Al substituting for Sc at the coincidence interface of Al3Sc(111) with Ru(0001), one antisite atom per 0.87 nm², matched at 3:13 surface cells, rotated by 16.1°, Ru strained by 2.7% and 2.7%
functional: r2SCAN
remark: not checked against measurements; an idealized interface, with no sites tried inside the Ru; the conductor would break within itself first
free-surface segregation energy from a substitutional site in bulk Al3Sc (negative if bound) (antisite atom on the Al3Sc fracture surface): -0.89 eV

the asymmetric 43.1° grain boundary (3 -15 5)/(13 -9 3) (Σ37) in L12 Al3Sc
functional: r2SCAN + Landauer transport
remark: this method missed its lab check on pure metals' clean boundaries
specific resistance: 1.93 fΩ m²
mean electron reflection probability (incident from the (3 -15 5) grain): 52.7 %
mean electron reflection probability (incident from the (13 -9 3) grain): 52.0 %
Landauer conductance per area: 0.2716 ×10¹⁵ S/m²

the gas-phase oxidative addition Rh(acac)(CO) + SiH2Cl2 → Rh(SiH2Cl)(acac)Cl(CO), acac: acetylacetonate
functional: transition-state theory with Eckart tunneling on r2SCAN-D4//ωB97X-D3(BJ)
remark: the same calculation in ωB97M-V missed its lab check on rates; in ωB97M-V at 300 °C it's limited by collisions, so only an upper bound; overstated, as the saddle lies below the reactants; may be far slower at low pressure
log10 of the rate constant in cm³ molecule⁻¹ s⁻¹ (100 °C, high-pressure limit): -9.6
log10 of the rate constant in cm³ molecule⁻¹ s⁻¹ (200 °C, high-pressure limit): -9.5
log10 of the rate constant in cm³ molecule⁻¹ s⁻¹ (300 °C, high-pressure limit): -9.5
log10 of the rate constant in cm³ molecule⁻¹ s⁻¹ (400 °C, high-pressure limit): -9.5

splitting of surface-bound HCN into surface-bound CN and one hydrogen adatom on the silicon/titanium-terminated (131) face of C54 TiSi2 (a-axis shortest, c-axis longest)
functional: optB88-vdW//rev-vdW-DF2
remark: the same calculation in rev-vdW-DF2 missed its lab check
energy of the transition state relative to the gas-phase reactant: -1.29 eV

Ru(0001) (clean surface), reaction MoCl5 → MoCl4* + Cl* at a full inhibitor layer of bis(dimethylamino)dimethylsilane (bound by SiMe2(NMe2)2 → SiC6H17N2* + ½ H2; 1.9 per nm²), less one molecule per cell,, 10 Pa gas pressure, 1.57 nm² cell
functional: transition-state theory on r2SCAN+rVV10
remark: not checked against measurements; the product can fall back, so it assumes a further step that takes 1 s; with estimated vibrations
log10 of the net rate per site in s⁻¹, ignoring competing reactions (250 °C): 2.4
log10 of the net rate per site in s⁻¹, ignoring competing reactions (400 °C): 2.0
log10 of the net rate per site in s⁻¹, ignoring competing reactions (550 °C): 1.8

amorphous form of InGaZnO4, O atom (bonded to 1 Ga and 3 Zn; 2.91 Å from the defect) at interstitial H (charge -1; as a hydroxyl; nearest metals Zn at 2.2 Å, Ga at 2.2 Å, Ga at 2.6 Å, Zn at 2.8 Å and In at 3.1 Å)
functional: r2SCAN
remark: such values missed their lab check; a learned potential made the glass; metals trap two of the electrons, and in HSE06 such forms are almost never as stable as charge +1; includes a lasting rearrangement of the glass
quadrupole coupling C_Q of ¹⁷O: -1.91 MHz
field-gradient asymmetry η: 0.55

m-HfO2, Ti_Hf–V_O complex, charge state +2, at the O site coordinated by 3 Hf at 2.04–2.14 Å
functional: r2SCAN
remark: such values missed their lab check
initial-state O 1s binding-energy shift from the perfect crystal (one atom 3.0 Å from the defect's centre): 0.63 eV
initial-state O 1s binding-energy shift from the perfect crystal (one atom 3.1 Å from the defect's centre): 0.40 eV
initial-state O 1s binding-energy shift from the perfect crystal (one atom 3.2 Å from the defect's centre): 0.55 eV
initial-state O 1s binding-energy shift from the perfect crystal (one atom 3.3 Å from the defect's centre, the lower in value of 2 sorts there): 0.41 eV
initial-state O 1s binding-energy shift from the perfect crystal (one atom 3.3 Å from the defect's centre, the higher in value of 2 sorts there): 0.92 eV
initial-state O 1s binding-energy shift from the perfect crystal (one atom 5.2 Å from the defect's centre): 0.74 eV

Mn substituting for Ru at the metastable form of the coincidence interface of RuAl(110) with O-terminated α-quartz SiO2(0001), interfacial solute density of one atom per 1.26 nm², 10:6 surface cells in coincidence at 0°, SiO2 side strained by 1.1% and -1%
functional: RPBE
remark: not checked against measurements; an idealized interface, with no sites tried inside the SiO2; the partner has distorted; the clean interface may be only metastable; the host has moments that may be an artifact; the interface was relaxed in a higher electronic state
segregation energy from a substitutional site in bulk RuAl (negative if bound) (most stable site): -1.54 eV

aqueous Si-Ge scission with H2F3⁻ as the etching species (Si(GeH3)(OH)2-GeH3 cluster for SiGe), 3 additional explicit H₂O, etchant at 1 mol L⁻¹, associative reaction path
functional: r2SCAN-D4/SMD//B3LYP-D4
remark: this method missed its lab check; the change with temperature is unreliable; ωB97M-V's barriers for Ge and SiGe are far above those from measured etch rates
log10 of the Eyring rate per bond in s⁻¹ (80 °C, 1 mol/L of etchant): 4.8

Si2N2O [Cmc21], C on N's site next to a vacancy of O, charge 0, spin 1/2, about C1 symmetry, nucleus: O with 2 Si at 1.63 Å, 2.89 Å from the atom with the most spin
functional: HSE06
principal ¹⁷O hyperfine value (smallest in size): -3.33 MHz
principal ¹⁷O hyperfine value (middle in size): -3.43 MHz
principal ¹⁷O hyperfine value (largest in size): -11.1 MHz
core-polarization part of the isotropic ¹⁷O hyperfine coupling: 1.83 MHz

HfO2:Pr (12.5 cat%) in the monoclinic P21/c phase with compensating V_O on 3.12% of sites, fully relaxed, single Hf28Pr4O62 SQS
functional: r2SCAN+rVV10
mean Bader charge of Pr: 2.21 e
mean Bader charge of Hf: 2.71 e
mean Bader charge of O: -1.37 e

a-In–Ga–Zn–O with cation ratio In:Ga:Zn = 2:1:1, O atom (bonded to 2 In and 1 Ga; 3.53 Å from the defect) at interstitial H (charge -1; as a hydroxyl; nearest metals Ga at 2.4 Å, Zn at 2.5 Å, In at 2.6 Å, Zn at 2.7 Å and Ga at 3.1 Å)
functional: r2SCAN
remark: not checked against measurements; a learned potential made the glass; metals trap two of the electrons, and in HSE06 such forms are almost never as stable as charge +1; includes a lasting rearrangement of the glass; without the cell's charged background, about 0.2 eV higher per unit of positive charge; with the core hole its sign may differ
initial-state O 1s binding-energy shift (relative to its element's mean in the defect-free film): -0.24 eV
initial-state O 1s binding-energy shift (relative to the same atom without the defect): 0.05 eV

gaseous RhF(NH2)⁺, triplet, cation of: amidofluororhodium
functional: r2SCAN-D4//ωB97X-D3(BJ)
remark: a ground state's spin is unsure
electronic energy of the quintet relative to the triplet: 0.27 eV

hydroxylated rutile SnO2(110), with 4.7 terminal OH and 4.7 bridging OH per nm², band of the O-H stretch of hydrogen-bonded OH bonded to two Sn (6 modes per cell), lateral cell size 1.3 nm²
functional: r2SCAN+rVV10
mean length of the stretching bonds: 1.008 Å
Cartesian force constant between the bond's two atoms (along the bond): 31.0 eV/Å²
hydrogen-bond length from H to O: 1.71 Å

[Ti(C8H5O4)(OH)3(H2O)2] (solvent: water), distorted octahedral, singlet, ligand bound by 1 carboxyl O, protonated at carboxyl O; ligand, in any protonation state: phthalate
functional: B3LYP-D4/C-PCM with no outer waters
highest harmonic wavenumber: 3813 cm-1

pair of neutral Sb and Pb atoms in vacuum, lowest electronic state found, relative to the separated-atom limit
functional: scalar-relativistic PBE0
remark: not checked against measurements
interaction energy (0.9 Å apart): 576.3 eV
interaction energy (1 Å apart): 365.7 eV
interaction energy (1.1 Å apart): 233.3 eV